First-principles data

When wurtzite-structure AlN with 66.7% of its cation sites occupied by Ga (zero external stress, random alloy modelled by one Ga$_{32}$Al$_{16}$N$_{48}$ SQS) is calculated with r²SCAN+rVV10, the mass density ρ is 5.248 g/cm³, the effective frequency of polar phonons polarised perpendicular to c is 595 1/cm and the effective polar phonon frequency parallel to c is 564 1/cm.

We ran HSE06-D3(BJ)//r²SCAN+rVV10 on the reaction O-[C4H12NSi]* + MoCl5 → O-MoCl4* + [C4H12NSi]Cl at a full inhibitor layer of bis(dimethylamino)dimethylsilane (bound by SiMe2(NMe2)2 + H* → SiC4H12N* + C2H7N; 1.7 per nm²) on OH-terminated amorphous HfO$_2$ (6.7 OH nm⁻²) (1.19 nm² surface unit cell) (remark: not checked against measurements; an unconfirmed saddle; its electronic state is in doubt; one patch of a glass that a learned potential made; other bonds change too) and found that its activation barrier from the adsorbed state is 0.46 eV.